- Pb₂Zn₂SSe₃ [No. 6]: GLLB-SC calculated Eg (direct) 1.901 eV
- Sn₃Ge₃Si₂ [No. 156]: SevenNet-0 (machine-learned potential) volume 27.3 Å^3/atom